With VASP (PBE), we obtain for ⅓ As + ⅓ H + ⅓ Sb on Si(111) at +0.5% strain a grafting energy of -0.474 eV per site.